DFT results

Calculations on an O atom (bonded to 1 In, 1 Ga and 1 Zn; 3.48 Å from the defect) at interstitial H (charge -1; as H on metal; nearest metals In at 1.9 Å, Ga at 2.0 Å, Zn at 2.6 Å, Ga at 3.1 Å and Zn at 3.4 Å) in amorphous InGaZnO4 with LAK on r2SCAN geometries (remark: such values missed their lab check; a learned potential made the glass; usually not the lowest form at this charge; the sign means little, as η is near 1) yield a ¹⁷O NMR quadrupolar coupling parameter C_Q of 3.10 MHz.